Computed values

According to r2SCAN meta-GGA, rhombohedral Au3Ag2F6 in R-3c, #167 has an ε′(633 nm) of 4.3 and an imaginary part of the dielectric constant at a wavelength of 633 nm of 0.82.

At the r2SCAN+U level, Fe5O2F8 in P21/c shows a me* along b of 19 m_e.